hexagonal HfSc2B6 in P6/mmm, no. 191 was studied in HSE06, where its average volume per atom equals 10 Å³ per atom.
triclinic Sr4Br3ClI4 in P1, no. 1 was studied in rVV10, where its Cl–neighbour distance averaged over the 3 closest atoms equals 2.918 Å.
cubic Cs3RbAu4 in Pm-3m, no. 221 was studied in PBEsol, where its electron effective mass equals 0.33 m_0.
Within HSE06, Na4BaP2 in R-3m is found to have a ΔH_f of -0.6 eV/atom.
monoclinic Mg2Si2PSb2As in C2, no. 5 was studied in HSE06, where its average volume per atom equals 26 Å³ per atom.
Within PET-OMAD-S (machine-learned potential), monoclinic ZnInGaGeN4 in Pm, no. 6 (remark: without LO-TO splitting) is found to have a maximum zone-center phonon frequency (no LO-TO splitting) of 718 cm-1.
Within mBEEF, orthorhombic Mg3Co2Cu in Cmmm, no. 65 is found to have a density of states within about 0.2 eV of the Fermi energy of 0.396 states/eV per atom.
trigonal InCdBiBr6 in P312, no. 149 was studied in EV93, where its directional harmonic mean hole mass ⟨1/m_h*⟩⁻¹ equals 0.755 m_0.
cubic SrLaFe2O6 in Fm-3m, no. 225 was studied in PBEsol (remark: doubtful: the cell and its end members may not have kept one structure), where its enthalpy of mixing ΔH_mix from the Pm-3m end members SrFeO3 and LaFeO3 equals -38.00 meV atom⁻¹.
Within HSE12s, trigonal Hf2ZrCN2 in P3m1, no. 156 (+3% uniaxial deformation along [11-20]) is found to have a computed electronic band gap of 0.0 eV.
Within LDA, monoclinic Ga2SbTeSe3 in Cm, no. 8 (remark: doubtful: it includes the strain energy of another functional's geometry) is found to have an enthalpy of mixing ΔH_mix from the I4/m end members Ga2SbSe4 and Ga2SbTe4 of -3.885 meV atom⁻¹.
Within PBEsol, trigonal Cd6S5Se in P31m, no. 157 (remark: without LO-TO splitting) is found to have a maximum zone-center phonon frequency (no LO-TO splitting) of 291 cm-1.
Within SevenNet-0 (machine-learned potential), orthorhombic PdSbAs in Pmn21, no. 31 (+0.8% biaxial strain parallel to (001)) (remark: doubtful: it relaxed to a cell whose proportions differ from the given one's by over 8%) is found to have an energy relative to the unstrained structure of 0.648 meV atom⁻¹ and a mean biaxial stress (tension positive) of 0.615 GPa.
antifluorite magnesium silicide (ε = +2.4% along [001], all other strain components zero) was studied in LDA (VWN) (remark: doubtful: the gap is so narrow that the bands may be crossed or inverted), where its computed electronic band gap equals 0.1 eV. Measurements on unstrained Mg2Si (cubic, Fm-3m) find a band gap of 0.77 eV.
monoclinic CuAl5 in C2/m, no. 12 was studied in optPBE-vdW, where its density of states within about 0.4 eV of the Fermi energy equals 0.393 states/eV per atom.
orthorhombic HfNbN in Cmmm, no. 65 was studied in optB86b-vdW (remark: doubtful: it includes the strain energy of another functional's geometry), where its ΔH_f equals -1.2 eV/atom.